| Formula | Symmetry | System | Functional | Remark | Result |
|---|---|---|---|---|---|
| monoclinic MnSb2S4 | #12 | - | r2SCAN+rVV10 | - | largest spin moment on one atom 4.388 μB |
| Rb2Sc2Cr2O7 | #164 | - | r2SCAN | - | largest spin moment on one atom 2.410 μB |
| Sc2Ir5CoB2 | #127 | - | PBE | - | largest spin moment on one atom 1.980 μB |
| KCdMnF6 | #74 | - | PBE+U | - | largest spin moment on one atom 3.830 μB |
| NaMn2InTe4 | I-42m | +3% uniaxial strain along [110] | r2SCAN | - | largest spin moment on one atom 4.336 μB |
| AgCrHfS4 | P2/m | -0.8% uniaxial strain along [100] | PBEsol | - | largest spin moment on one atom 2.757 μB; energy relative to the unstrained cell 0.421 meV/atom; uniaxial stress, positive in tension -0.819 GPa |
| NiIBr | - | two-dimensional (2D) nanosheet, in-plane εxx = εyy = +1% | r2SCAN | - | largest spin moment on one atom 1.466 μB |
| FeGa2P3O12 | #5 | - | PBE+U | - | largest spin moment on one atom 4.300 μB |
| Hf3V2N5 | Immm | - | LDA | doubtful | largest spin moment on one atom 0.000 μB |
| CaNi2P2O8 | P-3 | - | PBE+U | - | largest spin moment on one atom 1.810 μB |
| Cu3NiO4 | #31 | - | PBE+U | - | largest spin moment on one atom 1.880 μB |
| murdochite-type Ni6MnO8 | #225 | - | r2SCAN | not the ground state | largest spin moment on one atom 2.534 μB |